Computed values

Cs3Pd6Tl2Pb2Sn2 (space group P-3m1, no. 164) / r2SCAN+rVV10 / density: 6.63 g/cm³ / energy above competing phases: 133 meV/atom / cohesive energy: 3.42 eV/atom / states at Fermi level: 0.70 per eV per atom